## PtSnMoSe$_6$ [R3]
rev-vdW-DF2 results
formation energy: -0.3 eV/atom

## TaC, (11-20) film, about 11 Å thick, with Ge for the outermost C
GGA-PBEsol results
density of states within about 0.2 eV of the Fermi level: 0.766 states/eV per atom